Computed values

Task: estimate the r2SCAN+U result for the (10-10) surface of BaZnMnF6 (space group P312) (ending in half a plane of BaF2 over Zn, from the bulk band edges).
Answer: electron affinity 2.29 eV

Q: What does r2SCAN with HSE06 band edges give for fluorine-site oxygen (O_F) in SrCaNF (space group R3m, No. 160) (remark: further charges may be stable)?
A: The unpaired electrons (charge 0) is 1 and the unpaired electrons (charge -1) is 0.00.

Task: estimate the r2SCAN+rVV10 with HSE06 band edges result for magnesium-site scandium (Sc_Mg) in AgMg₂AlSe₄ (space group I4̄2m, No. 121) (remark: further charges may be stable).
Answer: zero phonon line (hole capture at charge 0) 2.19 eV, relaxation energy (hole capture at charge 0) 0.28 eV, mean phonon energy (hole capture at charge 0) 33 meV, lower bound on the Huang Rhys factor (hole capture at charge 0) 8.4, classical barrier to nonradiative capture (hole capture at charge 0) 3.22 eV and emission peak if radiative (hole capture at charge 0) 1.90 eV

Q: What does r²SCAN give for a (11̄0)-oriented ZnAl₂SeS₃ surface (space group P1, No. 1) (terminated by half a plane of AlSeS over ZnAlS₂, from the bulk band edges)?
A: The electron affinity is 3.88 eV.

Q: What does r²SCAN give for a (101̄1)-oriented NiMnSe₂ surface (space group P3̄m1, No. 164) (terminated by half a plane of Ni over Se, from the bulk band edges)?
A: The electron affinity is 4.94 eV.

Task: estimate the r2SCAN+U result for a (110)-oriented K₆Co₂O₅ surface (space group P4₂/mnm, No. 136) (terminated by K over K₆Co₂O₆, from the bulk band edges).
Answer: electron affinity 0.16 eV

Q: What does r2SCAN+rVV10 give for Na₂Sn₂S₃ (space group Cm, No. 8)?
A: The calculated band gap is 1.59 eV.

Q: What does r²SCAN give for a (110)-oriented NiAsSe surface (space group P2₁3, No. 198) (terminated by half a plane of Se over Ni₂AsSe)?
A: The work function is 5.16 eV.

Task: estimate the r²SCAN result for a (010)-oriented Gd₂MoO₆ surface (space group C2/c, No. 15) (terminated by 2 O over 2 O, 2 O and 3 Gd).
Answer: outer atoms move out from slab middle (O) -0.18 Å

Task: estimate the r²SCAN result for a (101̄1)-oriented Chevrel-phase YMo₆S₈ surface (terminated by half a plane of Y over S).
Answer: outer atoms move out from slab middle (Y) -1.71 Å

Q: What does r2SCAN+rVV10 give for the (010) surface of K3GdAs2S8 (space group C2/c) (ending in half a plane of K over KS2)?
A: The outer atoms move out from slab middle (K) is -0.58 Å.

Task: estimate the r2SCAN+rVV10 with HSE06 band edges result for sulfur-site nitrogen (N_S) in Ag₂SnTeS₂ (space group Imm2, No. 44) (at the defect's most favorable μ limit).
Answer: formation energy with Fermi level at valence band top (charge +1) 3.74 eV, formation energy with Fermi level at valence band top (charge 0) 3.49 eV and formation energy with Fermi level at valence band top (charge -1) 4.03 eV